At the r²SCAN level, interstitial H in zinc-blende CdTe (F-43m) (charge +1, atom: Cd with 3 Te at 2.77 Å, 2.4 Å from the defect) shows a ground-state Bader charge of Cd of 0.57 e and a Bader charge difference Δq of Cd (defective minus pristine crystal) of -0.03 e.
According to DD-RSH-CAM, B substituting for Se in cubic ordered Mg0.125Zn0.875Se (F-43m, #216) (an ordered alloy, on the 16e site with 4 Zn neighbours at a mean 2.47 Å) has an emission FWHM at 300 K for electron capture in charge state 0 of 0.41 eV.
At the HSE level, Hf substituting for Si neighboring Hf substituting for Si in β-Si3N4 (charge -1, spin 1/2, about C1 symmetry, nucleus: Si with 4 N at 1.67 to 1.77 Å, 3.07 Å from the atom with the most spin) shows a spin density integrated over the atom's Voronoi cell of 0.009 electrons, a PAW-sphere s spin population of the atom of 0.002 electrons, a p contribution to the site's PAW-sphere spin magnetisation of 0.004 electrons and a d-orbital spin population in the atom's PAW sphere of 0.002 electrons.
According to harmonic transition-state theory on r2SCAN+rVV10//rev-vdW-DF2, SiHCl3* dissociation into SiHCl2* and Cl* on the Si-terminated (112) surface of tetragonal WSi2 with 14.5 preadsorbed F atoms per nm² (1.24 nm² cell) (remark: the same calculation in rev-vdW-DF2 missed its lab check on clean surfaces' barriers; the surface itself rearranges; the layer rearranges into a lower form than its reference; the layer has a lower arrangement that the search missed; counts from the reactant's rearranged layer; the top may be too high, as its layer is in a higher form than the reactant's; may include a further rebuilding of the surface; only an estimate, as no saddle converged) has a lg(k_fwd/s⁻¹) at 200 °C of -15.6, a lg(k_fwd/s⁻¹) at 300 °C of -10.7 and a lg(k_fwd/s⁻¹) at 400 °C of -7.3.